An O atom (bonded to 1 In, 1 Ga and 1 Zn; 3.28 Å from the defect) at an O vacancy (charge +2; the missing O was bonded to 1 In, 1 Ga and 2 Zn; nearest metals Ga at 1.9 Å, Zn at 2.3 Å, Zn at 2.3 Å, In at 2.8 Å and Zn at 3.4 Å) in amorphous mixed oxide of indium, gallium and zinc in the atomic proportions 1:3:2 was studied in HSE06 on r2SCAN geometries (remark: such values missed their lab check; a learned potential made the glass), where its ¹⁷O quadrupole coupling C_Q (eQV_zz/h) equals 5.32 MHz. Within LAK on r2SCAN geometries, an O atom (bonded to 2 In and 2 Zn at 1.96 to 2.25 Å) in amorphous In-Zn-O with In:Zn = 1:2 (quenched sample no. 5, free of defects) (remark: such values missed their lab check; a learned potential made the glass) is found to have a ¹⁷O quadrupole coupling C_Q (eQV_zz/h) of -3.39 MHz.